Calculated properties

formula & space group & system & method & remark & vertical photoionization energy (electron release from charge -1) [eV] & vertical emission energy if radiative (hole capture at charge -1) [eV] \\
\hline
beta-Si3N4 & P63/m & P on Si's site next to P on Si's site, net spin 0 μB at charge 0 and 1 μB at charge -1 & HISS & it has rearranged away from the named sites; one charge is never the lowest (negative U); such values missed their lab check & 3.55 & 3.07 \\